Formula & Symmetry & Theory & Result \\
\hline
SrMg$_3$Al & P2$_1$/m, monoclinic & DFT-r2SCAN & Al 3p electron count per atom (filled states) 3.8; band center ε_3p − E$_F$ of occupied Al states -1.87 eV \\
Ba$_2$Pd$_2$In$_3$ & C2/m, monoclinic & DFT-r2SCAN & Ba 5p electron count per atom (filled states) 6.0; band center ε_5p − E$_F$ of occupied Ba states -14.06 eV; Pd 4d electron count per atom (filled states) 9.4; band center ε_4d − E$_F$ of occupied Pd states -2.92 eV; In 5s electron count per atom (filled states) 1.3; band center ε_5s − E$_F$ of occupied In states -5.46 eV \\
La$_2$Ir$_3$PdSn$_4$ & P$\bar{4}$m2, tetragonal & DFT-r2SCAN & Pd 4d electron count per atom (filled states) 9.3; band center ε_4d − E$_F$ of occupied Pd states -3.35 eV; Sn 5s electron count per atom (filled states) 1.3; band center ε_5s − E$_F$ of occupied Sn states -7.94 eV; Sn 5p electron count per atom (filled states) 2.6; band center ε_5p − E$_F$ of occupied Sn states -3.29 eV \\
Ni$_2$Ge$_3$O$_8$ & C2/m, monoclinic & r2SCAN+U & Ni 3d electron count per atom (filled states) 8.2; centre of gravity of the occupied Ni 3d states with respect to the top of the valence band -2.67 eV; Ge 4s electron count per atom (filled states) 0.6; centre of gravity of the occupied Ge 4s states with respect to the top of the valence band -8.05 eV; Ge 4p electron count per atom (filled states) 0.9; centre of gravity of the occupied Ge 4p states with respect to the top of the valence band -5.02 eV \\
La$_4$RuSe$_3$ & P2/c, monoclinic & r2SCAN+rVV10 & Se 4p electron count per atom (filled states) 4.5; band center ε_4p − E$_F$ of occupied Se states -4.06 eV \\
Na$_{10}$EuSn$_{12}$ & I$\bar{4}$3m, cubic & DFT-r2SCAN & Sn 5p electron count per atom (filled states) 2.9; centre of gravity of the occupied Sn 5p states with respect to the top of the valence band -1.89 eV \\
Y$_6$BiP$_3$S$_2$ & C2/m, monoclinic & DFT-r2SCAN & Y 4d electron count per atom (filled states) 2.0; Bi 6s electron count per atom (filled states) 1.5; band center ε_6s − E$_F$ of occupied Bi states -11.31 eV; Bi 6p electron count per atom (filled states) 3.8; band center ε_6p − E$_F$ of occupied Bi states -2.57 eV; P 3p electron count per atom (filled states) 4.0 \\
ordered Hg$_{1.5}$Cd$_{1.5}$PCl$_3$ & P$\bar{3}$m1, trigonal & r2SCAN+rVV10 & Hg 5d electron count per atom (filled states) 9.9; centre of gravity of the occupied Hg 5d states with respect to the top of the valence band -5.37 eV; Cd 4d electron count per atom (filled states) 10; centre of gravity of the occupied Cd 4d states with respect to the top of the valence band -7.20 eV; P 3p electron count per atom (filled states) 4.3; centre of gravity of the occupied P 3p states with respect to the top of the valence band -1.43 eV \\
Ca$_7$MnN$_6$ & Pbcn, orthorhombic & DFT-r2SCAN & Mn 3d electron count per atom (filled states) 5.2; centre of gravity of the occupied Mn 3d states with respect to the top of the valence band -3.88 eV; N 2p electron count per atom (filled states) 4.7; centre of gravity of the occupied N 2p states with respect to the top of the valence band -2.96 eV \\
Ag2Te3Se4 & C2/c & r2SCAN+rVV10 & Se 4p electron count per atom (filled states) 4.4; band center ε_4p − E$_F$ of occupied Se states -2.98 eV \\
YMgRhCu & F$\bar{4}$3m, cubic & DFT-r2SCAN & Y 4d electron count per atom (filled states) 2.4; band center ε_4d − E$_F$ of occupied Y states -2.49 eV; Rh 4d electron count per atom (filled states) 8.6; band center ε_4d − E$_F$ of occupied Rh states -2.21 eV; Cu 3d electron count per atom (filled states) 9.8; band center ε_3d − E$_F$ of occupied Cu states -3.24 eV \\
CuSc2(P2O7)2 & P21/c & r2SCAN+U & Cu 3d electron count per atom (filled states) 9.2; centre of gravity of the occupied Cu 3d states with respect to the top of the valence band -3.36 eV; Sc 3d electron count per atom (filled states) 1.1; centre of gravity of the occupied Sc 3d states with respect to the top of the valence band -3.53 eV; P 3p electron count per atom (filled states) 1.1; centre of gravity of the occupied P 3p states with respect to the top of the valence band -5.30 eV \\
TiNi3-type ThPd$_3$ & P6$_3$/mmc, hexagonal & DFT-r2SCAN & Th 6d electron count per atom (filled states) 2.7; band center ε_6d − E$_F$ of occupied Th states -3.76 eV; Th 5f electron count per atom (filled states) 0.6; band center ε_5f − E$_F$ of occupied Th states -3.29 eV; Pd 4d electron count per atom (filled states) 9.2; band center ε_4d − E$_F$ of occupied Pd states -3.77 eV \\
Ca$_2$In$_{17}$ & R$\bar{3}$m, rhombohedral & DFT-r2SCAN & In 5s electron count per atom (filled states) 1.2; band center ε_5s − E$_F$ of occupied In states -5.16 eV; In 5p electron count per atom (filled states) 2.0; band center ε_5p − E$_F$ of occupied In states -3.15 eV \\
BaCu$_2$SnSeS$_3$ & P1, triclinic & r2SCAN+rVV10 & Sn 5p electron count per atom (filled states) 2.0; Se 4p electron count per atom (filled states) 4.8; centre of gravity of the occupied Se 4p states with respect to the top of the valence band -2.73 eV; S 3p electron count per atom (filled states) 4.9; centre of gravity of the occupied S 3p states with respect to the top of the valence band -3.43 eV \\
MoNi$_9$Ga$_2$ & P4/mmm, tetragonal & DFT-r2SCAN & Mo 4d electron count per atom (filled states) 5.3; band center ε_4d − E$_F$ of occupied Mo states -3.93 eV; Ni 3d electron count per atom (filled states) 8.8; band center ε_3d − E$_F$ of occupied Ni states -2.15 eV; Ga 4s electron count per atom (filled states) 1.3; band center ε_4s − E$_F$ of occupied Ga states -7.63 eV \\